reaction of H3O⁺(aq) with the AlP model cluster Al(OH)2(H2O)-PH2 that hydrolyzes the Al–P bond, microsolvated by 3 additional H2O, c(etchant) = 1 mol/L, bond hydrolysis by DLPNO-CCSD(T)/CBS//B3LYP-D4 plus ωB97M-V/SMD solvation (remark: this method missed its lab check; includes the metal's uptake of water; the metal may hold too few waters) -> Gibbs energy of the reactant complex relative to the separated reactants (25 °C) -4.5 kJ/mol, Gibbs energy of the first transition state relative to the separated reactants (2 H transfers, 25 °C) 35.9 kJ/mol, Gibbs energy of the intermediate relative to the separated reactants (with the bond whole and no new group other than water on the metal, 25 °C) -57.8 kJ/mol, Gibbs energy of the product complex relative to the separated reactants (25 °C) -82.5 kJ/mol
the aqueous cleavage of the Si-O bond of Si-OH at a corner of the cage Si4O6, whose other corners bear H (a cluster model of SiO2) by acid hydrolysis with H3O⁺, 3 further explicit waters, etchant at 1 mol/L, associative path by ωB97M-V/C-PCM//B3LYP-D4 (remark: this method missed its lab check; probably too high, as the hydronium must stay beside the bond) -> Gibbs energy of the reactant complex relative to the separated reactants (25 °C) 36.7 kJ/mol, Gibbs energy of the first transition state relative to the separated reactants (Si-O forms, 25 °C) 77.5 kJ/mol, Gibbs energy of the first intermediate relative to the separated reactants (adduct, 25 °C) 73.4 kJ/mol, Gibbs energy of the second transition state relative to the separated reactants (H transfer, 25 °C) 79.1 kJ/mol, Gibbs energy of the second intermediate relative to the separated reactants (adduct, 25 °C) 71.6 kJ/mol, Gibbs energy of the third transition state relative to the separated reactants (H transfer, 25 °C) 83.5 kJ/mol
F⁻ attack on a Ge(OH)3-OGe(OH)3 cluster representing GeO2 with Ge–O bond rupture in aqueous medium, 4 extra explicit H2O, [etchant] = 1 M, associative pathway by ωB97M-V/SMD//B3LYP-D4 (remark: this method missed its lab check) -> Gibbs energy of the reactant complex relative to the separated reactants (25 °C) -10.2 kJ/mol, Gibbs energy of the first transition state relative to the separated reactants (Ge-F forms, 25 °C) 1.3 kJ/mol, Gibbs energy of the first intermediate relative to the separated reactants (adduct, 25 °C) -14.7 kJ/mol, Gibbs energy of the second transition state relative to the separated reactants (H transfer, 25 °C) 45.7 kJ/mol, Gibbs energy of the second intermediate relative to the separated reactants (adduct, 25 °C) 39.6 kJ/mol, Gibbs energy of the third transition state relative to the separated reactants (Ge-O breaks and H transfer, 25 °C) 44.2 kJ/mol
reaction of H3O⁺(aq) with the AlN model cluster AlCl2(H2O)-NH2 that hydrolyzes the Al–N bond, microsolvated by 3 additional H2O, c(etchant) = 1 mol/L, bond hydrolysis by PBE0-D3(BJ)/SMD//B3LYP-D4 (remark: this method missed its lab check; includes the metal's uptake of water; the metal may hold too few waters) -> Gibbs energy of the reactant complex relative to the separated reactants (25 °C) -11.2 kJ/mol, Gibbs energy of the transition state relative to the separated reactants (Al-N breaks and H transfer, 25 °C) 46.3 kJ/mol, Gibbs energy of the product complex relative to the separated reactants (25 °C) -20.4 kJ/mol
aqueous Si-O scission with HF as the etching species (SiF3-OSi(OH)3 cluster for SiO2), 1 additional explicit water molecule(s), etchant 1 mol/L, associative pathway by ωB97M-V/C-PCM//B3LYP-D4 (remark: this method missed its lab check) -> Gibbs energy of the reactant complex relative to the separated reactants (25 °C) 27.9 kJ/mol, Gibbs energy of the first transition state relative to the separated reactants (Si-F forms and H transfer, 25 °C) 37.9 kJ/mol, Gibbs energy of the first intermediate relative to the separated reactants (adduct, 25 °C) 36.0 kJ/mol, Gibbs energy of the second transition state relative to the separated reactants (H transfer, 25 °C) 39.8 kJ/mol, Gibbs energy of the product complex relative to the separated reactants (25 °C) 39.2 kJ/mol
the aqueous oxidation of the Si-H bond of Si(SiH3)2F-H (a cluster model of silicon) by H2O2 with F⁻, 3 further explicit waters, etchant at 1 mol/L, its parts already together, multistep oxidation by ωB97M-V/SMD//B3LYP-D4 (remark: this method missed its lab check) -> Gibbs energy of the reactant complex relative to the separated reactants (25 °C) 15.0 kJ/mol, Gibbs energy of the intermediate relative to the separated reactants (adduct, 25 °C) 15.3 kJ/mol, Gibbs energy of the second transition state relative to the separated reactants (H-O forms, Si-H breaks, O-O breaks and H transfer, 25 °C) 79.3 kJ/mol, Gibbs energy of the product complex relative to the separated reactants (25 °C) -445.6 kJ/mol
the aqueous oxidation of the Si-Ge bond of Si(OH)3-GeH3 (a cluster model of SiGe) by H2O2 with NH3, 3 further explicit waters, etchant at 1 mol/L, its parts already together, multistep oxidation by LC-ωPBE-D3(BJ)/SMD//B3LYP-D4 (remark: this method missed its lab check) -> Gibbs energy of the reactant complex relative to the separated reactants (25 °C) 17.9 kJ/mol, Gibbs energy of the first transition state relative to the separated reactants (Si-O forms, 25 °C) 55.1 kJ/mol, Gibbs energy of the intermediate relative to the separated reactants (adduct, 25 °C) 42.9 kJ/mol, Gibbs energy of the second transition state relative to the separated reactants (Ge-O forms, Si-Ge breaks, O-O breaks and H transfer, 25 °C) 81.0 kJ/mol, Gibbs energy of the product complex relative to the separated reactants (25 °C) -440.5 kJ/mol
F⁻-mediated oxidation of the Si-Si linkage of cluster SiH2F-SiH3 (silicon model) by H2O2 in H2O, stepwise oxidation mechanism, with 3 additional explicit waters, etchant as a preformed complex at 1 M by r²SCAN-D4/SMD//B3LYP-D4 (remark: this method missed its lab check) -> Gibbs energy of the reactant complex relative to the separated reactants (25 °C) 14.1 kJ/mol, Gibbs energy of the intermediate relative to the separated reactants (adduct, 25 °C) 9.5 kJ/mol, Gibbs energy of the second transition state relative to the separated reactants (Si-O forms, Si-Si breaks, O-O breaks and 2 H transfers, 25 °C) 13.1 kJ/mol, Gibbs energy of the product complex relative to the separated reactants (25 °C) -533.1 kJ/mol